Simulation summary

1. Hf₂ZrNbO₈ (Pmm2, #25), +0.75% uniaxial strain along [100]: PBE elastic strain energy 0.434 meV/atom, axial stress under uniaxial loading (tensile positive) 1.742 GPa
2. ordered Ta₀.₅Nb₀.₅WS₂Se₂ (P6̄m2, #187), +1.6% biaxial strain in the (0001) plane, other dimensions held: optB88-vdW (remark: doubtful: it includes the strain energy of another functional's geometry) elastic strain energy -7.622 meV/atom
3. lithium indium ditelluride (R3m, #160), -1% biaxial strain in the (0001) plane: PBE (remark: doubtful: it includes the strain energy of another functional's geometry) elastic strain energy 4.889 meV/atom
4. Al2NP (R3m), +0.75% biaxial strain in the (0001) plane: CHGNet 0.3.0 (machine-learned potential) (remark: doubtful: it relaxed to a cell whose proportions differ from the given one's by over 8%) elastic strain energy 0.804 meV/atom, half-trace of the in-plane stress tensor (compression negative) 1.143 GPa
5. platinum(IV) selenide, free-standing 2D crystal, -0.75% biaxial strain in its plane: GFN1-xTB (tight binding) elastic strain energy 0.937 meV/atom, average in-plane stress (tensile positive) -0.516 N/m
6. ordered Ge₀.₅Si₀.₅O₂ (C2, #5), +1.5% biaxial strain in the (001) plane: PET-OMat-S (machine-learned potential) elastic strain energy 1.580 meV/atom, half-trace of the in-plane stress tensor (compression negative) 0.979 GPa
7. LiCuBr₂ (P4̄m2, #115), +1.5% biaxial strain in the (001) plane: PET-MAD-S 1.6+D3(BJ) (machine-learned potential) elastic strain energy 0.568 meV/atom, half-trace of the in-plane stress tensor (compression negative) 0.280 GPa
8. GeSb₂Se₄ (R3̄m, #166), +1.12% shear strain between [11-20] and [0001]: LDA elastic strain energy 0.409 meV/atom, shear stress τ 0.494 GPa
9. Pb2HfTiO6 (Pmm2), +1% biaxial strain in the (001) plane, other dimensions held: PBE elastic strain energy 2.752 meV/atom, half-trace of the in-plane stress tensor (compression negative) 3.047 GPa
10. CuGaSeTe (I2₁2₁2₁, #24), +3% biaxial strain in the (001) plane, other dimensions held: PET-MAD-S 1.6 (machine-learned potential) elastic strain energy 15.93 meV/atom, half-trace of the in-plane stress tensor (compression negative) 3.264 GPa
11. Pb₆S₅Se (P3̄m1, #164), +1.2% biaxial strain in the (0001) plane: PET-OMat-S (machine-learned potential) elastic strain energy 1.579 meV/atom, half-trace of the in-plane stress tensor (compression negative) 0.769 GPa
12. Sb4Te3Se3 (Cm), -2.25% biaxial strain in the (001) plane: LDA elastic strain energy 6.462 meV/atom, half-trace of the in-plane stress tensor (compression negative) -1.634 GPa
13. ordered W₀.₅Mo₀.₅S₁.₂₅Se₀.₇₅ (P3m1, #156), +3% biaxial strain in the (0001) plane: PBE+D3(BJ) elastic strain energy 25.10 meV/atom, half-trace of the in-plane stress tensor (compression negative) 7.086 GPa
14. Al2SbAs (R3m), -0.8% biaxial strain in the (0001) plane: PBE elastic strain energy 1.370 meV/atom, half-trace of the in-plane stress tensor (compression negative) -1.011 GPa
15. Ru₃Ir (Pmm2, #25), +1.5% biaxial strain in the (010) plane: PET-MAD-S 1.6 (machine-learned potential) elastic strain energy 10.17 meV/atom, half-trace of the in-plane stress tensor (compression negative) 7.745 GPa
16. ordered ZnSe₀.₅Te₀.₅ (P4̄m2, #115), +1% biaxial strain in the (100) plane, other dimensions held: RPBE elastic strain energy 1.326 meV/atom, half-trace of the in-plane stress tensor (compression negative) 1.017 GPa